Simulation summary

Ag₄Cu₄PtRu₅ (P1̄); hybrid DFT (HSE06); calculated band gap 0.00 eV
SrPtTeO6 (P312), (11-20) surface, 7.9 Å film; HISS; calculated band gap 2.85 eV